Simulation summary

We ran r2SCAN+rVV10 on I-42d SiO2(100) on top of Pnma P2O5(100) and found that its W_sep is 0.66 J/m^2, its shortest distance across the interface is 1.66 Å and its interface dipole barrier is -2.74 eV.